Calculated properties

compound	system	theory	remark	result
low-density a-InGaZnO4 model with ρ = 4.75 g·cm⁻³	O atom (bonded to 1 In, 1 Ga and 1 Zn; 3.16 Å from the defect) at an O vacancy holding one H (charge +1; as H on metal; the missing O was bonded to 1 In and 2 Ga; nearest metals In at 2.0 Å, Ga at 2.7 Å, Ga at 2.9 Å, Zn at 3.2 Å and Zn at 3.3 Å)	DFT-r2SCAN	not checked against measurements; a learned potential made the glass; includes a lasting rearrangement of the glass; without the cell's charged background, about 0.2 eV higher per unit of positive charge; with the core hole its sign may differ	O 1s binding energy shift in the initial-state approximation, relative to the O mean in the pristine film -0.31 eV; ΔEB(O 1s, initial state) with respect to the same site in the defect-free cell -0.02 eV
amorphous Ga-Zn-O with Ga:Zn = 2:1	O atom (bonded to 3 Ga; 3.43 Å from the defect) at interstitial H (charge -1; as a hydroxyl; nearest metals Ga at 2.5 Å, Ga at 2.5 Å, Zn at 2.6 Å, Zn at 2.7 Å and Ga at 3.1 Å)	DFT-r2SCAN	not checked against measurements; a learned potential made the glass; metals trap two of the electrons, and in HSE06 such forms are almost never as stable as charge +1; includes a lasting rearrangement of the glass; without the cell's charged background, about 0.2 eV higher per unit of positive charge; with the core hole its sign may differ	O 1s binding energy shift in the initial-state approximation, relative to the O mean in the pristine film -0.50 eV; ΔEB(O 1s, initial state) with respect to the same site in the defect-free cell -0.51 eV
amorphous InGaZnO_x (In/Ga/Zn molar ratio 1/1/4)	O atom (bonded to 2 Ga and 2 Zn; 3.09 Å from the defect) at interstitial H (charge -1; as a hydroxyl; nearest metals Zn at 2.4 Å, Zn at 2.5 Å, Ga at 2.5 Å, Ga at 2.8 Å and In at 3.2 Å)	DFT-r2SCAN	not checked against measurements; a learned potential made the glass; it may ionize in a larger cell; metals trap two of the electrons, and in HSE06 such forms are almost never as stable as charge +1; includes a lasting rearrangement of the glass; without the cell's charged background, about 0.2 eV higher per unit of positive charge; with the core hole its sign may differ	O 1s binding energy shift in the initial-state approximation, relative to the O mean in the pristine film 0.26 eV; ΔEB(O 1s, initial state) with respect to the same site in the defect-free cell -0.19 eV
amorphous InGaZnO_x (In/Ga/Zn molar ratio 1/2/1)	O atom (bonded to 2 In and 1 Ga; 3.37 Å from the defect) at interstitial H (charge -1; as a hydroxyl; nearest metals Ga at 2.4 Å, In at 2.5 Å, Ga at 3.0 Å, In at 3.3 Å and Ga at 3.3 Å)	DFT-r2SCAN	not checked against measurements; a learned potential made the glass; metals trap two of the electrons, and in HSE06 such forms are almost never as stable as charge +1; includes a lasting rearrangement of the glass; without the cell's charged background, about 0.2 eV higher per unit of positive charge; with the core hole its sign may differ	O 1s binding energy shift in the initial-state approximation, relative to the O mean in the pristine film 0.14 eV; ΔEB(O 1s, initial state) with respect to the same site in the defect-free cell -0.26 eV
amorphous Ga-Zn-O with Ga:Zn = 1:2	O atom (bonded to 4 Zn; 3.59 Å from the defect) at interstitial H (charge +1; as a hydroxyl; nearest metals Zn at 2.5 Å, Zn at 2.5 Å, Zn at 2.7 Å, Zn at 2.9 Å and Zn at 3.2 Å)	DFT-r2SCAN	not checked against measurements; a learned potential made the glass; includes a lasting rearrangement of the glass; without the cell's charged background, about 0.2 eV higher per unit of positive charge; with the core hole its sign may differ	O 1s binding energy shift in the initial-state approximation, relative to the O mean in the pristine film 0.22 eV; ΔEB(O 1s, initial state) with respect to the same site in the defect-free cell 0.03 eV
amorphous Ga-Zn-O with Ga:Zn = 1:5	O atom (bonded to 4 Zn; 3.74 Å from the defect) at an O vacancy holding two H (charge +2; as one H on metal and a hydroxyl; the missing O was bonded to 4 Zn; nearest metals Zn at 2.1 Å, Zn at 2.2 Å, Zn at 2.3 Å, Zn at 2.8 Å and Zn at 3.7 Å)	DFT-r2SCAN	not checked against measurements; a learned potential made the glass; without the cell's charged background, about 0.2 eV higher per unit of positive charge; with the core hole its sign may differ	O 1s binding energy shift in the initial-state approximation, relative to the O mean in the pristine film 0.42 eV; ΔEB(O 1s, initial state) with respect to the same site in the defect-free cell -0.05 eV
amorphous In-Ga-Zn oxide (In:Ga:Zn = 3:1:2)	O atom (bonded to 3 In and 1 Ga; 3.48 Å from the defect) at interstitial H (charge -1; as a hydroxyl; nearest metals Zn at 2.2 Å, In at 2.5 Å, In at 2.7 Å, Ga at 3.3 Å and Ga at 3.3 Å)	DFT-r2SCAN	not checked against measurements; a learned potential made the glass; the structure isn't a minimum in HSE06; it may ionize in a larger cell; metals trap two of the electrons, and in HSE06 such forms are almost never as stable as charge +1; includes a lasting rearrangement of the glass; without the cell's charged background, about 0.2 eV higher per unit of positive charge; with the core hole its sign may differ	O 1s binding energy shift in the initial-state approximation, relative to the O mean in the pristine film 0.55 eV; ΔEB(O 1s, initial state) with respect to the same site in the defect-free cell 0.30 eV
amorphous In-Ga-Zn oxide (In:Ga:Zn = 5:1:6)	O atom (bonded to 1 In, 1 Ga and 1 Zn; 2.94 Å from the defect) at interstitial H (charge -1; as H on metal; nearest metals Zn at 1.6 Å, In at 2.0 Å, Zn at 3.0 Å, Ga at 3.1 Å and Zn at 3.2 Å)	DFT-r2SCAN	not checked against measurements; a learned potential made the glass; usually not the lowest form at this charge; without the cell's charged background, about 0.2 eV higher per unit of positive charge; with the core hole its sign may differ	O 1s binding energy shift in the initial-state approximation, relative to the O mean in the pristine film 0.39 eV; ΔEB(O 1s, initial state) with respect to the same site in the defect-free cell -0.05 eV
amorphous InGaZnO_x (In/Ga/Zn molar ratio 4/2/3)	O atom (bonded to 1 In, 1 Ga and 2 Zn; 2.85 Å from the defect) at an O vacancy (charge 0; the missing O was bonded to 1 In and 2 Ga; nearest metals Ga at 1.5 Å, In at 1.7 Å, Ga at 2.9 Å, In at 3.0 Å and Zn at 3.2 Å)	DFT-r2SCAN	not checked against measurements; a learned potential made the glass; with the core hole its sign may differ	O 1s binding energy shift in the initial-state approximation, relative to the O mean in the pristine film -0.10 eV; ΔEB(O 1s, initial state) with respect to the same site in the defect-free cell 0.04 eV
amorphous InGaZnO_x (In/Ga/Zn molar ratio 1/1/2)	O atom (bonded to 3 In and 1 Zn; 3.89 Å from the defect) at interstitial H (charge -1; as a hydroxyl; nearest metals Zn at 2.3 Å, Zn at 2.4 Å, In at 2.5 Å, Zn at 2.8 Å and Zn at 3.1 Å)	DFT-r2SCAN	not checked against measurements; a learned potential made the glass; metals trap two of the electrons, and in HSE06 such forms are almost never as stable as charge +1; without the cell's charged background, about 0.2 eV higher per unit of positive charge; with the core hole its sign may differ	O 1s binding energy shift in the initial-state approximation, relative to the O mean in the pristine film 0.59 eV; ΔEB(O 1s, initial state) with respect to the same site in the defect-free cell 0.00 eV
amorphous InGaZnO_x (In/Ga/Zn molar ratio 2/1/3)	O vacancy (charge +2)	DFT-r2SCAN	not checked against measurements; a learned potential made the glass; without the cell's charged background, about 0.2 eV higher per unit of positive charge; with the core hole its sign may differ; some sites include a lasting rearrangement of the glass	initial-state O 1s core-electron binding energy shift (ΔCEBE) from the same atoms in the defect-free host, averaged over O within 4 Å of the defect, mean of 8 sites sampled 0.21 eV; initial-state O 1s BE shift (avg. over O within 4 Å of the defect vs. same atoms without it, min. of 8 sites) 0.11 eV; initial-state O 1s binding energy shift (averaged over O atoms within 4 Å of the defect, relative to the same atoms in the defect-free structure, maximum of 8 sites) 0.29 eV
amorphous InGaZnO_x (In/Ga/Zn molar ratio 1/3/6)	O atom (bonded to 3 Zn; 2.79 Å from the defect) at an O vacancy holding one H (charge +1; as H on metal; the missing O was bonded to 1 Ga and 3 Zn; nearest metals Ga at 1.7 Å, Zn at 2.1 Å, Zn at 2.4 Å, Zn at 2.8 Å and Zn at 3.3 Å)	DFT-r2SCAN	not checked against measurements; a learned potential made the glass; without the cell's charged background, about 0.2 eV higher per unit of positive charge; with the core hole its sign may differ	O 1s binding energy shift in the initial-state approximation, relative to the O mean in the pristine film -0.36 eV; ΔEB(O 1s, initial state) with respect to the same site in the defect-free cell -0.04 eV
orthorhombic Hf0.5Zr0.5O2 slab between the (111) surfaces of two TiN electrodes, with a further 5.6 O atoms per square nanometre	model's only O atom bonded to two Zr and one Ti in the orthorhombic Hf0.5Zr0.5O2 in a stack	PBEsol on r²SCAN geometries	atoms' shifts narrowly missed their lab check; one small model of the interface; the oxide has a head-to-head domain wall; the shift's zero is unsure by a few tenths of an eV	initial-state O 1s binding-energy shift (relative to the mean line 3 to 5.5 Å from the metal in the orthorhombic Hf0.5Zr0.5O2) -1.01 eV
amorphous Ga-Zn-O with Ga:Zn = 5:1	O atom (bonded to 2 Ga and 1 Zn; 3.90 Å from the defect) at interstitial H (charge -1; as H on metal; nearest metals Ga at 1.5 Å, Ga at 2.0 Å, Ga at 3.2 Å, Zn at 3.3 Å and Ga at 3.6 Å)	DFT-r2SCAN	not checked against measurements; a learned potential made the glass; usually not the lowest form at this charge; includes a lasting rearrangement of the glass; without the cell's charged background, about 0.2 eV higher per unit of positive charge; with the core hole its sign may differ	O 1s binding energy shift in the initial-state approximation, relative to the O mean in the pristine film 0.63 eV; ΔEB(O 1s, initial state) with respect to the same site in the defect-free cell 0.28 eV
amorphous In-Zn-O with In:Zn = 1:5	O atom (bonded to 1 In and 4 Zn; 3.38 Å from the defect) at an O vacancy (charge +2; the missing O was bonded to 4 Zn; nearest metals Zn at 1.9 Å, Zn at 2.0 Å, Zn at 2.1 Å, Zn at 2.5 Å and Zn at 2.9 Å)	DFT-r2SCAN	not checked against measurements; a learned potential made the glass; without the cell's charged background, about 0.2 eV higher per unit of positive charge; with the core hole its sign may differ	O 1s binding energy shift in the initial-state approximation, relative to the O mean in the pristine film 0.23 eV; ΔEB(O 1s, initial state) with respect to the same site in the defect-free cell 0.17 eV
In2O3 with an amorphous structure	O atom (bonded to 4 In; 3.35 Å from the defect) at interstitial H (charge -1; as H on metal; nearest metals In at 1.8 Å, In at 1.9 Å, In at 3.2 Å, In at 3.3 Å and In at 3.4 Å)	DFT-r2SCAN	not checked against measurements; a learned potential made the glass; usually not the lowest form at this charge; includes a lasting rearrangement of the glass; without the cell's charged background, about 0.2 eV higher per unit of positive charge; with the core hole its sign may differ	O 1s binding energy shift in the initial-state approximation, relative to the O mean in the pristine film 0.53 eV; ΔEB(O 1s, initial state) with respect to the same site in the defect-free cell -0.07 eV